Calculated properties

1. Ir2CuZn (P4mm, No. 99): MACE-MPA-0 (machine-learned potential) enthalpy of formation -0.04 eV per atom
2. Ca2AuMg (P4/mmm): DFT (PBEsol) enthalpy of formation -0.37 eV per atom
3. CsBiTe2 (R3m): revTPSS (remark: doubtful: it includes the strain energy of another functional's geometry) enthalpy of formation -0.65 eV per atom
4. LiLaS2 (P-3m1, No. 164): DFT (r2SCAN) enthalpy of formation -2.01 eV per atom
5. Sc3Te2S2 (C2/m, No. 12): PET-OMat-S (machine-learned potential) enthalpy of formation -1.57 eV per atom
6. LiAg2NbSe3S (Cm, No. 8): DFT (r2SCAN) enthalpy of formation -0.76 eV per atom
7. BaCdO2 (P3121, No. 152): DFT (r2SCAN) enthalpy of formation -1.99 eV per atom
8. AsGaO2S (P4mm, No. 99): r2SCAN+D3(BJ) enthalpy of formation -1.07 eV per atom
9. AuAsS2 (Pm, No. 6): r2SCAN+D4 enthalpy of formation -0.05 eV per atom
10. Ga6P3SbAs2 (Cm): r2SCAN+D3(BJ)-ATM enthalpy of formation -0.40 eV per atom
11. SrMg2In (F-43m): DFT (PBEsol) enthalpy of formation -0.21 eV per atom
12. YHfAg4 (Cmmm, No. 65): DFT (r2SCAN) enthalpy of formation -0.14 eV per atom
13. CaGa2TiO6 (R3, No. 146): vdW-DF-cx (remark: doubtful: it includes the strain energy of another functional's geometry) enthalpy of formation -2.64 eV per atom
14. copper germanium sulfide (Imm2, No. 44): TM (remark: doubtful: it includes the strain energy of another functional's geometry) enthalpy of formation -0.30 eV per atom [observed: Cu2GeS3 (Cc): formation enthalpy = -226 kJ/mol (298 K, EMF)]
15. Sc2Cu2S2TeSe (Cm, No. 8): N12 enthalpy of formation -1.03 eV per atom
16. CsIF2 (P63/mmc, No. 194): PET-MAD-S 1.6 (machine-learned potential) enthalpy of formation -2.10 eV per atom
17. In2SeS5 (P1, No. 1): r2SCAN+D3(BJ) enthalpy of formation -0.44 eV per atom
18. Hg2SiGePAs3 (P1): PET-OMat-S (machine-learned potential) enthalpy of formation 0.02 eV per atom
19. W2CuAl5 (P4/mmm): DFT (r2SCAN) enthalpy of formation -0.17 eV per atom
20. BaPdCuSi (R3m, No. 160): WC (remark: doubtful: it includes the strain energy of another functional's geometry) enthalpy of formation -0.49 eV per atom
21. MgCdO2 (Pmmn, No. 59): DFT (PBEsol) enthalpy of formation -1.89 eV per atom
22. CdPbP2 (I-42d): LAK (remark: doubtful: it includes the strain energy of another functional's geometry) enthalpy of formation 0.01 eV per atom
23. W2MoRu (Fm-3m, No. 225): r2SCAN+rVV10+SOC enthalpy of formation 0.19 eV per atom
24. Cd3Hg3Se5Te (P3m1, No. 156): N12 enthalpy of formation -0.34 eV per atom
25. SrCa2SSe2 (Immm): r2SCAN+D3(BJ) (remark: doubtful: it includes the strain energy of another functional's geometry) enthalpy of formation -2.42 eV per atom
26. VIr3 (P63/mmc, No. 194): hybrid DFT (HSE06) enthalpy of formation -0.61 eV per atom
27. In3AlPSb3 (Amm2, No. 38): DFT (PBEsol) enthalpy of formation -0.10 eV per atom
28. Au2SiS3 (Cc, No. 9): PET-MAD-S 1.6 (machine-learned potential) enthalpy of formation -0.33 eV per atom
29. Ti2MoPd (Fm-3m, No. 225): hybrid DFT (HSE06) (remark: doubtful: it includes the strain energy of another functional's geometry) enthalpy of formation -0.43 eV per atom
30. strontium pyrovanadate (C2/m, No. 12): rev-vdW-DF2 enthalpy of formation -2.97 eV per atom
31. SrZrTeO6 (P312, No. 149): DFT (PBEsol) enthalpy of formation -2.39 eV per atom
32. Ge3S5Se (Cm, No. 8): DFT (r2SCAN) (remark: doubtful: it includes the strain energy of another functional's geometry) enthalpy of formation -0.24 eV per atom